* Sr2ZrSe4 (No. 65): r²SCAN E_f -2.00 eV per atom
* In2SiS5 (No. 12): r2SCAN+rVV10 net magnetization 0.00 μB/atom
* Ta2PtSn3 (Pmma): r²SCAN (remark: the magnetic order is undecided) highest magnetic moment on any atom 0.22 Bohr magnetons, saturation magnetization 0.01 T, absolute spin polarisation at the Fermi level 17 %, energy gain of the FM state over the most stable alternative spin configuration 0.0 meV per magnetic atom
* Ba2Si(BF4)2F6(001) slab (No. 12): r²SCAN E_surf 0.16 J/m²